Simulation summary

compound	case	theory	remark	result
adsorbed BH2OC(CH3)(CHC(CH3)(O)) on Ru(10-15)	-	rev-vdW-DF2	-	d(B_ads–Ru_surf), shortest 2.29 Å; d(H_ads–Ru_surf), shortest 1.71 Å; d(C_ads–Ru_surf), shortest 2.19 Å; d(O_ads–Ru_surf), shortest 1.97 Å; r_max(B–H), adsorbate-internal bonds 1.41 Å; intra-adsorbate B–O bond length 1.42 Å
BH3 adsorbate on a clean RuAl(110) substrate	coverage 1.00 per nm², intact	RPBE	partly dissociated, with a bond stretched by over 18%	length of the shortest adsorbate-to-surface B-Ru bond 2.19 Å